DFT results

formula & symmetry & expt. & method & remark & energy of formation [eV per atom] \\
\hline
WTiMoS6 & P3m1 & - & LDA & doubtful: it includes the strain energy of another functional's geometry & -1.13 \\
HfNbW2N4 & P3m1 & - & HSE06 & doubtful: it includes the strain energy of another functional's geometry & -0.62 \\
WOCl4 & P-1 & WOCl4 (I4): formation enthalpy -1.16 eV/atom (298 K) & r2SCAN+D3(BJ) & - & -1.39 \\
HfSn2S3Se3 & P3m1 & - & HSE06+D3(BJ) & - & -0.91 \\
Ga5NAs4 & I-4 & - & optB88-vdW & doubtful: it includes the strain energy of another functional's geometry & -0.29 \\
WTi2TaC4 & R3m & - & TM & doubtful: it includes the strain energy of another functional's geometry & -0.66 \\
2H-VTe2 & P63/mmc & - & r2SCAN+rVV10 & - & -0.41 \\
Mo4AlPt3 & Amm2 & - & vdW-DF-cx & doubtful: it includes the strain energy of another functional's geometry & -0.30 \\
TiNi2Al3 & P4/mmm & - & MS2 & - & -0.58 \\
Zn3SeC3 & P-6m2 & - & vdW-DF3-opt2 & - & 0.74 \\
ordered Na0.75Li0.25HTe & P1 & - & GGA-PBEsol & - & -0.36 \\
WPtAu & I4mm & - & RPA@r2SCAN & - & 0.01 \\
CdMg2O3 & P3m1 & - & RPA@r2SCAN & - & -2.30 \\
LaZrBi & P4/nmm & - & r²SCAN & - & -0.73 \\
ordered Mg0.5Zn0.5Lu & P4/mmm & - & MACE-MPA-0 (machine-learned potential) & - & -0.20 \\
Ti2NbGe3 & P-6m2 & - & GGA-PBEsol & - & -0.44 \\
Au2In3Sn & R3m & - & TPSS & doubtful: it includes the strain energy of another functional's geometry & -0.17 \\
Zr2Ru3PtSi3 & Amm2 & - & GGA-PBEsol & - & -0.83 \\
Tl4As3Bi & P-43m & - & r²SCAN & - & 0.11 \\
ordered AlAs0.2Sb0.8 & R3m & - & SG4 & - & -0.07 \\
ordered In0.25Ga0.75As0.5Sb0.5 & Amm2 & - & LDA & - & -0.15 \\
MgLu2SiO6 & R-3 & - & r2SCAN+D3(BJ)-ATM & doubtful: it includes the strain energy of another functional's geometry & -3.43 \\
In2Au3P5 & R3m & - & MS-PBEl & doubtful: it includes the strain energy of another functional's geometry & 0.16 \\
ordered BaPtZn0.25Cd0.75 & Imm2 & - & GGA-PBEsol & - & -0.55 \\